- Co substituting for Ru at the Σ3 (112)[1-10] symmetric tilt grain boundary in CsCl-type RuAl, substituting for Ru 1.3 Å from the boundary plane, one solute atom per 0.87 nm²: DFT (r2SCAN) (remark: not checked against measurements; the host has moments that may be an artifact) energy change on moving the solute from a substitutional site in bulk RuAl to the segregation site -0.13 eV